First-principles data

* δ′-NbN in P63/mmc, started as P63/mmc (form 2): MACE-MPA-0 (machine-learned potential) E − E(P63/mmc, form 1) -110.3 meV atom⁻¹